DFT results

| Formula | Symmetry | System | Functional | Remark | Surface energy [J/m^2] |
|---|---|---|---|---|---|
| Ni₂Zr₂₅Br₄₈ (nickel zirconium bromide) | No. 160 | (10-11) face | r2SCAN+rVV10 | - | 0.57 |
| YZr₂N (yttrium zirconium nitride) | No. 65 | (110) face | r²SCAN | - | 1.67 |
| Cs₂WO₄ (cesium tungsten oxide) | No. 42 | (113) face | r2SCAN+rVV10 | - | 0.28 |
| (100)-oriented LiCu₅Mg₃Zn₄Al₄Se₁₆ surface | No. 1 | - | r²SCAN | - | 0.46 |
| Ba₂HfZrN₄ (barium hafnium zirconium nitride) | No. 82 | (112) face | r²SCAN | may be polar | 1.38 |
| (011)-oriented α-PbO2-type GeO₂ surface | - | - | r²SCAN | - | 1.43 |
| LaY₂O₄ (lanthanum yttrium oxide) | No. 63 | (131) face | r²SCAN | - | 0.95 |
| MAB phase Mo2AlB2 | Cmmm | (010) surface | DFT-LDA | - | 2.57 |
| (130)-oriented Cs₂CuMnSe₂S₂ surface | No. 43 | - | r²SCAN | - | 0.21 |
| (11-20)-oriented Mg₃₈TeSe₃₁S₆ surface | No. 174 | - | r²SCAN | - | 0.71 |
| PbHf3Si4O16 | P-4m2 | (332) surface | r2SCAN+rVV10 | - | 2.31 |
| Ba₉Pd₆O₂ (barium palladium oxide) | No. 146 | (11-23) face | r²SCAN | - | 0.51 |
| HfZrC | Imma | (101) surface | r²SCAN | - | 2.37 |
| Zr3Te2 | I4/mmm | (001) surface | r²SCAN | - | 0.07 |
| (001)-oriented CsIn₂GaTh₃Te₃ surface | No. 12 | - | r2SCAN+rVV10 | - | 0.28 |
| LiHg33Ga3Se36 | P31m | (10-10) surface | r2SCAN+rVV10 | - | 0.31 |
| Mn4Po3Se | I-42m | (102) surface, no spin | r²SCAN | - | 0.34 |
| La3AsSe3 | R3c | (10-10) surface | r2SCAN+rVV10 | - | 0.97 |
| (0001)-oriented intermetallic Ba₃Pd₂ surface | No. 148 | - | r²SCAN | - | 0.43 |
| (310)-oriented Sc₃Zr₄Ir₄Cu₃Sn₃Sb₄ surface | No. 5 | - | r²SCAN | may be polar | 1.76 |
| KAc2SbTe2 | P-3m1 | (01-13) surface | r2SCAN+rVV10 | - | 0.49 |
| Cu₃Al₂W₂O₁₂ (copper aluminum tungsten oxide) | No. 201 | (211) face | r2SCAN+U | may be polar | 1.54 |
| AgCoTe₄ (silver cobalt telluride) | No. 14 | (010) face | r2SCAN+rVV10 | - | 0.47 |
| (411)-oriented SnGe₁₉Si₁₂ surface | No. 217 | - | r²SCAN | may be polar | 1.28 |